Simulation summary

Within HSE06+D3, Br1 Te1 Y1 (space group Pmmn, #59) (temperature: 300) is found to have a lattice thermal conductivity along c at 300 K by the Boltzmann equation in HSE06 of 1.15 W/(m K). AlB2-type MgB2 (space group P6/mmm) was studied in r2SCAN meta-GGA, where its density equals 2.67 g/cm³, its energy above competing phases equals -34 meV/atom, its cohesive energy equals 4.87 eV/atom and its states at Fermi level equals 0.22 per eV per atom. Experimentally, it has a density of 2.57 g/cm³ and a cohesive energy of 323.3 kcal/mol (derived from the formation enthalpy).